Calculated properties

compound & symmetry & system & theory & volume [Å³ per atom] \\
\hline
TiZrHf$_{2}$O$_{8}$ & Cm, No. 8 & (010) biaxial strain, ε = -1% & DFT-r2SCAN & 13 \\